First-principles data

| Crystal | Space group | Case | Method | Remark | Result | expt. |
|---|---|---|---|---|---|---|
| GaPb3 | P6_3/mmc, hexagonal | +1% isotropic strain within the (0001) plane | SCAN | - | density of states N(E) averaged over approximately EF ± 0.2 eV 0.542 states/eV per atom; direction-averaged in-plane stress σip (positive for tension) 0.918 GPa | - |
| TiWC | P3m1 | - | DFT-LDA | - | density of states N(E) averaged over approximately EF ± 0.2 eV 0.384 states/eV per atom; mean Fermi speed 2.146 10⁵ m/s | - |
| Co2NiSi3 | P-3m1 | - | LDA (VWN) | - | density of states N(E) averaged over approximately EF ± 0.2 eV 0.474 states/eV per atom | - |
| ordered Sn0.25Ge0.75Te | Pm, monoclinic | -3% isotropic strain within the (001) plane | vdW-DF | doubtful | density of states N(E) averaged over approximately EF ± 0.2 eV 0.080 states/eV per atom | - |
| Cs2WBr3I3 | R3m, rhombohedral | - | LAK | - | density of states N(E) averaged over approximately EF ± 0.2 eV 1.185 states/eV per atom | - |
| La2TeI2 | - | sheet | PBE+D3 | - | density of states N(E) averaged over approximately EF ± 0.2 eV 0.472 states/eV per atom | - |
| Ag4AsBr | R-3m | - | DFT (PBEsol) | - | density of states N(E) averaged over approximately EF ± 0.2 eV 0.171 states/eV per atom | - |
| ordered Sn0.5Si0.5S0.5Se1.5 | - | sheet, using the SnGeSSe3 cell parameters | DFT (PBEsol) | - | density of states N(E) averaged over approximately EF ± 0.2 eV 0.127 states/eV per atom | - |
| Mo4O5 | I4/m | on the lattice of Ti4O5 | DFT-LDA | - | density of states N(E) averaged over approximately EF ± 0.2 eV 0.433 states/eV per atom | - |
| ordered Hf0.5Zr0.5N | R-3m, rhombohedral | -2.25% (0001) biaxial strain, out-of-plane dimension fixed | PW91 | - | density of states N(E) averaged over approximately EF ± 0.2 eV 0.297 states/eV per atom; mean Fermi speed 8.661 10⁵ m/s; strain energy Es 24.66 meV atom⁻¹; direction-averaged in-plane stress σip (positive for tension) -15.30 GPa | - |
| NiFe | Pmm2, orthorhombic | - | DFT-LDA | - | density of states N(E) averaged over approximately EF ± 0.2 eV 1.068 states/eV per atom; spin polarisation in the vicinity of the Fermi level -27.73 %; maximum site-projected spin moment 2.457 μ_B | Fe0.5Ni0.5 (alloy, Fm-3m): ordered moment 2.6 μB (for Fe, neutron diffraction and magnetometry) |
| BaPtSi3 | I4mm, tetragonal | ε_[001] = -1.5%, uniaxial | DFT (PBEsol) | - | density of states N(E) averaged over approximately EF ± 0.2 eV 0.343 states/eV per atom; strain energy Es 2.067 meV atom⁻¹; uniaxial stress σ (positive in tension) -2.057 GPa | - |
| PtSi | Pm-3m, cubic | under 1.5 GPa pressure | DFT (PBEsol) | - | density of states N(E) averaged over approximately EF ± 0.2 eV 0.320 states/eV per atom; mean Fermi speed 9.967 10⁵ m/s | - |
| CoAg3 | Pmm2, orthorhombic | - | r2SCAN meta-GGA | - | density of states N(E) averaged over approximately EF ± 0.2 eV 0.354 states/eV per atom; mean Fermi speed 6.457 10⁵ m/s; spin polarisation in the vicinity of the Fermi level -33.28 %; maximum site-projected spin moment 2.059 μ_B | - |
| TaNbAsP | Imm2 | -1.5% biaxial strain in the (001) plane | vdW-DF | doubtful: the average over energy may be far from the value at the Fermi level itself, and can even change the other way | density of states N(E) averaged over approximately EF ± 0.2 eV 0.161 states/eV per atom | - |
| SnSi2CGe2 | P3m1, trigonal | under 4 GPa pressure | LDA (VWN) | - | density of states N(E) averaged over approximately EF ± 0.2 eV 0.284 states/eV per atom | - |
| MgPbF6 | P4/mmm, tetragonal | - | PBE+D3(BJ) | doubtful | density of states N(E) averaged over approximately EF ± 0.2 eV 0.388 states/eV per atom | - |
| HfNbN2 | P-6m2, hexagonal | - | r2SCAN+rVV10 | - | density of states N(E) averaged over approximately EF ± 0.2 eV 0.412 states/eV per atom; mean Fermi speed 3.565 10⁵ m/s | - |
| ordered W1.5Mo1.5BP | Amm2, orthorhombic | -1% isotropic strain within the (001) plane | DFT (PBE) | - | density of states N(E) averaged over approximately EF ± 0.2 eV 0.545 states/eV per atom; strain energy Es 3.476 meV atom⁻¹; direction-averaged in-plane stress σip (positive for tension) -4.266 GPa | - |
| FeB-type TiSi | Pnma | +0.8% uniaxial strain along [010] | DFT (PBEsol) | - | density of states N(E) averaged over approximately EF ± 0.2 eV 0.296 states/eV per atom; strain energy Es 0.474 meV atom⁻¹; uniaxial stress σ (positive in tension) 1.739 GPa | - |
| HfVS4 | - | sheet | DFT-LDA | - | density of states N(E) averaged over approximately EF ± 0.2 eV 0.530 states/eV per atom; spin polarisation in the vicinity of the Fermi level 86.10 %; maximum site-projected spin moment 0.975 μ_B | - |
| Sr2NbSnO6 | P4/mmm, tetragonal | - | DFT (PBEsol) | - | density of states N(E) averaged over approximately EF ± 0.2 eV 0.406 states/eV per atom | - |
| CrGe2S3 | Immm, orthorhombic | ε_[001] = +1.2%, uniaxial | DFT (PBEsol) | - | density of states N(E) averaged over approximately EF ± 0.2 eV 0.263 states/eV per atom; spin polarisation in the vicinity of the Fermi level 99.30 %; maximum site-projected spin moment 3.495 μ_B; strain energy Es 0.536 meV atom⁻¹; uniaxial stress σ (positive in tension) 0.890 GPa | - |
| V6SiAs | Pm-3 | - | SCAN | - | density of states N(E) averaged over approximately EF ± 0.2 eV 0.979 states/eV per atom | - |